Simulation summary

Calculations on the (2 1 0) facet of IrPaY in Pnma, orthorhombic with DFT-r2SCAN yield an E_surf of 1.35 J/m2.